DFT results

| Formula | Symmetry | Functional | Electron effective mass m* [m_e] |
|---|---|---|---|
| Na2PuSbTe4 | P2/m | r2SCAN+rVV10 | 11.00 |